When In substituting for Cd in Rb2CaCdF6 [Fm-3m, cubic] (sublattice concentration 1/4) is calculated with GGA-PBEsol (remark: doubtful: the moment doesn't fit the electron count, so bands are partly filled on this k-mesh), the net spin magnetisation per cell is 0.750 Bohr magnetons and the largest local magnetic moment (spin contribution) is 0.191 Bohr magnetons.

When Sb substituting for Sn in ZrTi2SnS8 [P2/m, monoclinic] (sublattice concentration 1/4) is calculated with rVV10, the substitution energy is 0.56 eV.